amorphous InGaZnO4, Zn atom (neighbours O at 2.04, 2.06, 2.14 and 2.25 Å; H at 1.80 Å; nearest metal Zn at 2.74 Å; 1.8 Å from the defect) at an O vacancy holding one H (charge +1; as H on metal; the missing O was bonded to 1 In and 3 Zn; nearest metals Zn at 1.9 Å, Zn at 2.0 Å, In at 2.0 Å, Zn at 2.8 Å and Zn at 3.3 Å) by r2SCAN ΔSCF (remark: not checked against measurements; a learned potential made the glass; includes a lasting rearrangement of the glass; without the cell's charged background, about 0.2 eV higher per unit of positive charge) -> core-electron binding energy shift ΔCEBE of Zn 2p from the Zn mean in the defect-free film 0.57 eV
amorphous SiO2 with a methylated surface, used as a model of SiOCH, having 2.8 Si-CH3 and 1.4 OH per square nanometer, reaction O-H* + Ru(EtCp)(NC4H4) → O-Ru(NC4H4)* + EtCpH (Ru(EtCp)(NC4H4) = (ethylcyclopentadienyl)(pyrrolyl)ruthenium), 1.45 nm² periodic slab, gas held at 10 Pa by transition-state theory on r2SCAN+rVV10 (remark: this method missed its lab check on sticking probabilities; a lower path may exist; one patch of a glass that a learned potential made; the slab may have a lower form; with estimated vibrations) -> log10(ν / s⁻¹) of the reaction out of the adsorbed state at 250 °C 12.3, log10 of the rate constant from the adsorbed state in s⁻¹ at 250 °C -10.7